amorphous-phase InGaZnO4, O atom (of a hydroxyl; neighbours Ga at 1.95 Å (which has 4 O), In at 2.24 Å (6 O), In at 2.57 Å (5 O); H at 0.969 Å; 0.97 Å from the defect) at interstitial H (charge +1; as a hydroxyl; nearest metals Ga at 2.5 Å, In at 2.6 Å, In at 2.8 Å, Zn at 2.8 Å and Ga at 2.8 Å); LAK ΔSCF on r2SCAN geometries (remark: a learned potential made the glass; without the cell's charged background, about 0.2 eV higher per unit of positive charge); core-level O 1s binding-energy shift (relative to its element's mean in the defect-free film) 2.02 eV
amorphous HfO2 with a surface OH density of 6.7 nm⁻², O atom (in ClMoO2; bonded to Mo, and to Hf of the surface) of the adsorbed product of the step O-H* + MoO2Cl2 → O-MoO2Cl* + HCl, adsorbed at a surface density of 0.84 × 10¹⁴ per cm²; r2SCAN ΔSCF on r2SCAN+rVV10 geometries (remark: not checked against measurements; one small patch, and a learned potential made the glass; the product may have lower forms); core-level O 1s binding-energy shift (relative to O bonded to Mo in gaseous MoO2Cl2) -3.38 eV; initial-state part of the O 1s shift (relative to O bonded to Mo in gaseous MoO2Cl2) -2.15 eV; final-state (screening) part of the O 1s shift (relative to O bonded to Mo in gaseous MoO2Cl2) -1.23 eV
m-HfO2(001) on a-SiO2, O atom (bonded to 1 H at 0.97 Å and 2 Hf at 2.06 to 2.17 Å; bonded to the added H; 0.5 Å into the monoclinic HfO2 from the interface) at an O vacancy with added 2 H (charge +4; 0.9 Å into the amorphous SiO2 from the interface) in a stack; r2SCAN ΔSCF on HSE06 geometries (remark: atoms' shifts narrowly missed their lab check; one small model of the interface; includes a wider rearrangement of the stack; atoms move off their sites; the passivant doesn't stay bonded at the defect; the defect has rebonded away from its first site); core-level O 1s binding-energy shift (relative to the same atom without the defect) 1.98 eV
(101) face of alpha-cristobalite SiO2 carrying 4.9 hydroxyls per square nanometre as single silanols, O atom (in C4H12NO3Si; bonded to H and O; donating an H bond to O) of the adsorbed product of the step O-SiMe2(NMe2)* + O3 → O-SiMe(NMe2)(CH2-OOOH)* (earlier: SiMe2(NMe2)2 binds at O-H and loses NMe2 as HNMe2), adsorbed at a surface density of 0.61 × 10¹⁴ per cm²; PBEsol ΔSCF on r2SCAN+rVV10 geometries (remark: not checked against measurements; the product may have lower forms; less sure, as electrons probably drifted into a level that the hole pulls down); core-level O 1s binding-energy shift (relative to O bonded to O in gaseous O3) -2.31 eV